First-principles data

[harmonic transition-state theory on r²SCAN+rVV10//rev-vdW-DF2] decomposition MoO(OH)Br2* → MoOBr2* + OH* on MoSi2(110) (tetragonal, Mo/Si-terminated) (remark: the same calculation in rev-vdW-DF2 missed its lab check on barriers): log10 of the forward rate constant in s⁻¹ at 200 °C = 5.0, log10 of the forward rate constant in s⁻¹ at 300 °C = 6.3, log10 of the forward rate constant in s⁻¹ at 400 °C = 7.1, common logarithm of the rate constant of the back reaction in s⁻¹ per site, at 300 °C and unit coverages = 6.9
[binary-encounter-Bethe (BEB) theory on G0W0 levels//ωB97X-D3(BJ)] gaseous Cu(nacnac)(N2), name: (N,N'-dimethyl-2,4-pentanediiminato)(dinitrogen)copper (remark: not checked against measurements): total cross section for ionization by electron impact at 8 eV = 0.386 Å², total cross section for ionization by electron impact at 10 eV = 1.29 Å², total cross section for ionization by electron impact at 12 eV = 2.50 Å², total cross section for ionization by electron impact at 15 eV = 5.08 Å², total cross section for ionization by electron impact at 20 eV = 11.1 Å², total cross section for ionization by electron impact at 30 eV = 20.4 Å²
[LAK on r²SCAN geometries] Zn-substituted InAlP2 (P-4m2, 12.5% of the Al sublattice, dopant concentration 1.4×10²¹ cm⁻³), ordered alloy, neutral dopants in a periodic supercell, undoped r2SCAN lattice parameters, without SOC (remark: not checked against measurements): free holes per dopant = 1
[rev-vdW-DF2//r²SCAN+rVV10] β-ZrF4 (-111) surface, reaction ZrH3* + F* + H2(g) → ZrH4* + HF(g) at a top Zr atom (originally bonded to 6 F), A = 1.80 nm² per surface cell (remark: not checked against measurements): ligand uptake energy (negative = exothermic) = 1.38 eV
[PBE0-D3(BJ)/SMD//B3LYP-D4] B(OH)2-OSi(OH)3 + H3PO4 reaction in water (B–O cleavage, borosilicate glass cluster model), 4 added explicit waters, c(etchant) = 1 mol/L, along the associative path (remark: this method missed its lab check): relative Gibbs energy of the post-reaction complex (25 °C, separated reactants as zero) = 31.1 kJ/mol
[DFT-r2SCAN] cubic strontium titanate, P atom occupying an O lattice site: Bader charge of the P atom in charge state +7 = 3.85 e
[ωB97M-V/C-PCM//B3LYP-D4] Hf-O bond breaking by H2O2(aq), without O-O scission, in HfO2 modeled as a Hf(OH)2F-OHf(OH)3 cluster, 3 added explicit waters, c(etchant) = 1 mol/L, via initial addition of the new group to the metal (remark: this method missed its lab check; includes the metal's uptake of water; the metal may hold too few waters; forms with a further bridge, which can be much lower, were left out): free energy of intermediate 3 with respect to the isolated reactants at 25 °C (bond not yet cleaved, metal bearing a new group other than water) = -176.8 kJ/mol, ΔG(isolated reactants → Hf–O cleavage TS4) at 25 °C = -111.1 kJ/mol, relative Gibbs energy of the post-reaction complex (25 °C, separated reactants as zero) = -138.9 kJ/mol
[r²SCAN ΔSCF on r²SCAN+rVV10 geometries] bare Ru(0001), surface Ru atom (bonded to 9 Ru, and to 2 C and Ru of the adsorbate; 0.1 Å above the adsorbate-free surface's top heavy atom) beside intact adsorbed (benzene)(1,3-cyclohexadiene)ruthenium, coverage 0.99 per nm² (remark: its lab check passed, but had no case like this; partly dissociated, with a bond stretched by over 18%): XPS chemical shift of Ru 3d5/2 from the substrate component = -0.34 eV, initial-state Ru 3d5/2 chemical shift referenced to the substrate signal = -0.31 eV, final-state relaxation term in BE(Ru 3d5/2) − BE(substrate Ru 3d5/2) = -0.03 eV
[DFT-r2SCAN] In2O3 in the amorphous phase, In atom (neighbours O at 2.11, 2.21, 2.22, 2.23, 2.45 and 2.51 Å; H at 1.92 Å; nearest metal In at 3.33 Å; 1.92 Å from the defect) at an O vacancy with one H 3.8 Å away (charge -1; as H on metal; the missing O was bonded to 3 In; the metals nearest to the vacant site are In at 1.8 Å, In at 1.9 Å, In at 2.2 Å, In at 3.5 Å and In at 3.5 Å) (remark: not checked against measurements; a learned potential made the glass; it may ionize in a larger cell; metals trap two of the electrons, and in HSE06 such forms are almost never as stable as charge +1; without the cell's charged background, about 0.2 eV higher per unit of positive charge; with the core hole its sign may differ): In 1s BE shift (initial state only) vs. mean In BE of the defect-free film = 0.17 eV, initial-state contribution to the In 1s binding energy shift, referenced to the same atom with no defect present = 0.58 eV
[r²SCAN+rVV10] clean Si(100)-p(2×2) surface with asymmetric dimers, Si atom (in C4H12NSi; bonded to 2 H and N, and to Si of the surface) of reacted SiH2(NEt2)2 (split into C4H12NSi (on Si) and C4H10N (on Si)), adsorption density 0.42 nm⁻² (remark: other products may be lower): internuclear distance of the silicon-hydrogen bond = 1.48 Å, internuclear distance of the silicon-nitrogen bond = 1.88 Å, Si–Si bond length to the surface = 2.32 Å, vertical distance above the highest heavy atom of the adsorbate-free surface = 1.8 Å
[HSE06 on r²SCAN geometries] amorphous In-Zn oxide (In:Zn = 1:2), O atom (bonded to 2 In and 2 Zn at 1.92 to 2.23 Å), defect-free, quenched sample 4 (remark: such values missed their lab check; a learned potential made the glass): ¹⁷O quadrupole coupling constant (C_Q) = -1.77 MHz
[DFT-r2SCAN] RhSi (Pnma), Ru on Rh's site: QTAIM atomic charge q(Ru) = -0.69 e, local magnetic moment on Ru = 0 μ_B, relaxation volume = -0.3 Å3, closest Ru-Si contact = 2.41 Å, closest Ru-Rh contact = 2.86 Å